Within DFT-r2SCAN, La3As2Se in Immm (at the lattice parameters of La3As2S) is found to have a density of states N(E) averaged over approximately EF ± 0.2 eV of 0.293 states/eV per atom.
Within DFT-HSE06, CdSbP in C2 (ε_[100] = +1.5%, uniaxial) is found to have a calculated minimum vertical band gap of 1.374 eV, a strain energy per atom of 1.100 meV atom⁻¹ and a uniaxial stress (tension positive) of 0.871 GPa.
Within SevenNet-0+D3(BJ) (machine-learned potential), Si2CN4 in Aea2 (+0.5% biaxial strain in the (001) plane) is found to have a strain energy per atom of 0.753 meV atom⁻¹ and a mean in-plane stress σ∥ (positive = tensile) of 1.827 GPa.
ordered BaSe0.25Te0.75 in Cmmm was studied in DFT-PBEsol, where its lowest zone-center optical phonon frequency (negative if imaginary) equals 42.64 cm^-1, its one-third of the trace of the high-frequency dielectric tensor equals 6.105, its directionally averaged lattice thermal conductivity κL at room temperature equals 4.102 W/(m·K), its average lattice thermal conductivity of the isotopically pure crystal at room temperature equals 4.157 W/(m·K) and its long-wavelength index of refraction (isotropic average) equals 2.471.